Calculated properties

Q: What does r2SCAN give for Cs3LiF4 (C2/m)?
A: The avg. on-site spring constant k of Cs is 39 N/m, the avg. on-site spring constant k of Li is 86 N/m and the avg. on-site spring constant k of F is 43 N/m.